## Al(111)/wz-AlN(0001)/Al(111) heterostructure under short-circuit conditions, 6 cation planes thick, fcc Al strained to fit the film, abrupt single-domain model
PBEsol with a finer k-mesh on r2SCAN+rVV10 geometries results
remark: the same calculation in r2SCAN+rVV10 missed its lab check; the film is so thin that its interfaces distort its middle; an electrode reconstructed; includes any change in the interface's bonding
change in the electron barrier on polarization switching (pointing away from the electrode minus toward it): -0.09 eV

## reaction of the silicon oxynitride model cluster SiF<sub>3</sub>-OSi(NH<sub>2</sub>)<sub>3</sub> with aqueous F⁻ to break the Si–O bond, 3 further explicit waters, etchant at 1 mol/L, associative path
LC-ωPBE-D3(BJ)/SMD//B3LYP-D4 results
remark: this method missed its lab check
Gibbs energy of the fourth transition state relative to the separated reactants (Si-O breaks, 25 °C): 22.3 kJ/mol
Gibbs energy of the product complex relative to the separated reactants (25 °C): -10.7 kJ/mol

## reaction TiCpCl3(g) + 3/2 [AlI3]2(g) + 9/2 H2(g) → TiAl(s) + AlCp(g) + AlCl3(g) + 9 HI(g)
rev-vdW-DF2 results
remark: this method missed its lab check, putting depositions too far uphill
electronic reaction energy: 11.41 eV
reaction free energy with each gas at 1 bar (200 °C): 8.12 eV
reaction free energy with each gas at 1 bar (300 °C): 7.51 eV
reaction free energy with each gas at 1 bar (400 °C): 6.92 eV

## hcp Ru(0001) on both sides of 7 Si atoms per nm², listed from the bottom up, close-packed rows parallel
GGA-PBEsol results
remark: the same calculation in r2SCAN missed its lab check; an idealized interface; a lower structure may exist
work of separation (at the weakest cut): 4.98 J/m²

## the aqueous cleavage of the Si-Si bond of SiH2-Si on an edge of a ten-atom cage cut from silicon and capped with H, as on a (100) face (a cluster model of silicon) by OH⁻, 3 further explicit waters, etchant at 1 mol/L, associative path
PBE0-D3(BJ)/SMD//B3LYP-D4 results
remark: this method missed its lab check; the change with temperature is unreliable
log10 of the Eyring rate per bond in s⁻¹ (80 °C, 1 mol/L of etchant): 2.7

## loss of one H atom from adsorbed C<sub>2</sub>H<sub>4</sub> to the Ir(111) surface, leaving CH<sub>2</sub>CH* and H*, at a CH<sub>3</sub>C precoverage of 3.9 per nm², 1.03 nm² cell
harmonic transition-state theory on optB88-vdW//rev-vdW-DF2 results
remark: the same calculation in rev-vdW-DF2 missed its lab check on clean surfaces' barriers; any barrier to entering the layer is left out
log10 of the reaction probability per collision from the gas (300 °C, if the layer doesn't block it): -0.1

## an extra K atom in amorphous Zn2SiO4, charge +1, mean over cells
PBEsol on r2SCAN geometries results
remark: not checked against measurements; a learned potential made the glass; a lower path may be missing
barrier to migrate 10 Å from its lowest site: 2.40 eV

## beta-Si3N4 (P63/m), Al on Si's site next to a vacancy of N, charge -1, spin 1/2, on the N site with 3 Si at a mean 1.73 Å, about Cs symmetry, nucleus: N with 3 Si at 1.73 to 1.76 Å, 3.6 Å from the atom with the most spin, mean of 2 alike
r2SCAN on HSE06 geometries results
remark: in a test radical the isotropic part was over 25% off the all-electron value
isotropic ¹⁴N hyperfine coupling a: 9.05 MHz
axial ¹⁴N hyperfine coupling b (A∥ = a + 2b): 0.77 MHz

## Si(111), with one F on each top Si atom, etch step (*Si)3Si• + IF5(g) → (*Si)3SiF + IF4(g) (the dangling bond taking F from IF5), 1.15 nm² cell
rev-vdW-DF2//r2SCAN+rVV10 results
remark: r2SCAN+rVV10 missed its lab check on barriers; semilocal DFT tends to lower or remove radicals' barriers
activation barrier (from the adsorbed state): -0.02 eV
transition-state energy (relative to the separated reactants): -0.34 eV
reverse barrier (from the adsorbed products): 1.37 eV
overall barrier (largest rise from any state to a later one, desorption included): 0.00 eV

## monoclinic (P21/c) ZrO2 with Ca on 3.12% of the cation sites and compensating vacancies on 1.56% of the O sites, stress-free, one quasi-random Zr31CaO63 cell
LDA results
remark: not checked against measurements
mean optical permittivity: 5.21

## reaction Mo(EtCp)2* → Mo(cyclo[C(CHCH3)CHCHCHCH])(EtCp)* + H* on Mo(110)
RPBE//rev-vdW-DF2 results
remark: this method puts whole depositions too far uphill
reaction energy (each species adsorbed separately): -0.56 eV

## the aqueous equilibrium [Ga(H2O)6]³⁺ + C6H4N3⁻ ⇌ [Ga(C6H5N3)(OH)(H2O)4]²⁺ + H2O, ligand, in any protonation state: benzotriazole
r2SCAN-D4/SMD//B3LYP-D4 with 12 explicit outer waters results
remark: the same calculation in ωB97M-V/SMD missed its lab check; the method's mean absolute error on like measurements is 1.9 log units
log10 of the binding constant at 25 °C: 5.0